{"formula": "tetragonal MnCo3Se4", "sg": "I4/mmm", "xc": "r2SCAN+rVV10", "maximum local magnetic moment [μ_B]": 4.23, "μ_0M_s [T]": 0.00}